First-principles data

Task: estimate the DFT-PBEsol result for BaMoF5 (C2/c).
Answer: magnetic moment 0.00 μB per atom

Q: What does DFT-r2SCAN give for Na₂In₃ (No. 83)?
A: The magnetic moment is 0.00 μB per atom.

Q: What does DFT-r2SCAN give for Cs₃Cu₂(ClO₄)Cl₆ (No. 8) (remark: the magnetic order is undecided)?
A: The magnetic moment is 0.12 μB per atom.

Task: estimate the DFT-r2SCAN result for Sm₃AgC (No. 221) (remark: 4f moments left out; the magnetic order is undecided).
Answer: magnetic moment 0.16 μB per atom